Calculated properties

According to rev-vdW-DF2, adsorbed SiH3N(CH3)2 on Si-terminated NbSi2(10-12) carrying 16.9 pre-adsorbed Nb per nm² (surface cell area 1.53 nm²) (remark: the surface itself rearranges; the layer rearranges into a lower form than its reference; an adsorbed state may be short-lived; it may split as it lands; the layer is metastable) has a minimum bond length from adsorbed-species nitrogen to surface niobium of 2.28 Å, a minimum bond length from adsorbed-species silicon to surface niobium of 2.61 Å, a minimum bond length from adsorbed-species hydrogen to surface niobium of 1.92 Å, a length of the C–N bond in the adsorbed state of 1.48 Å, a length of the N–Si bond in the adsorbed state of 1.86 Å and a max. Si-H bond length (adsorbate) of 1.70 Å.
According to rev-vdW-DF2, pyridine adsorbed on bare Nb(110) (coverage 0.81 per nm², intact) has a min. d(N–Nb), adsorbate N to surface Nb of 2.07 Å.